Simulation summary

PET-OMat-S (machine-learned potential) gives AuCu3-type YIn3 [Pm-3m] (remark: without LO-TO splitting) a top optical phonon of 153 cm-1.

CHGNet 0.3.0 (machine-learned potential) predicts that rock-salt tantalum monocarbide [#225] (under an applied pressure of 8 GPa) (remark: without LO-TO splitting) has a top optical phonon of 228 cm-1.